- Ba2CuHgO4 (space group P4/mmm): DFT (r2SCAN) shear modulus G 26 GPa, modulus of elasticity in tension 69 GPa
- Mn3CrSe6 (space group R-3): DFT (r2SCAN) shear modulus G 26 GPa, modulus of elasticity in tension 67 GPa